First-principles data

crystal; space group; theory; remark; formation energy per atom [eV per atom]; lab value
ordered W0.5Mo0.5Ru; P4/mmm; SCAN; -; 0.08; -
Bi2Ga2STe5; R3m; DFT (LDA); doubtful: it includes the strain energy of another functional's geometry; -0.21; -
BeHgMgSe3; Imm2; r2SCAN+rVV10; doubtful: it includes the strain energy of another functional's geometry; -0.80; -
Ga2S5; C2/m; rVV10; -; -0.47; -
FeB2; Pmmn; DFT-r2SCAN; -; -0.11; -
BaCa3SbTe2Cl; Immm; AM05; -; -1.54; -
Ru2GaGe; Fm-3m; DFT-PBEsol; -; -0.33; -
CsBa2O6At; R-3; optB86b-vdW; doubtful: it includes the strain energy of another functional's geometry; -1.84; -
Ba2HFI2; P-4m2; DFT-HSE06; doubtful: it includes the strain energy of another functional's geometry; -2.27; -
PtCdAgZn; P4mm; vdW-DF3-opt2; -; -0.15; -
BeCd3SeTe3; R3m; DFT-PBEsol; -; -0.31; -
Zr3Ti3AgIn; R3; SevenNet-l3i5 (machine-learned potential); -; -0.09; -
Sc2NiAs; Amm2; PET-OMat-S (machine-learned potential); -; -0.91; -
Sn4S5Se3; Pm; DFT (LDA); doubtful: it includes the strain energy of another functional's geometry; -0.45; -
Li6AgAuO2; P-6m2; LAK; doubtful: it includes the strain energy of another functional's geometry; -1.18; -
A-type gadolinium(III) oxide; -; DFT-HSE06; -; -3.51; Gd2O3 (phase not stated): formation enthalpy = -1816 kJ/mol (from heat of combustion of Gd metal, per Gd atom)